When Ta2NbAu4 in I4/mmm is calculated with r²SCAN, the formation energy is -0.12 eV/atom.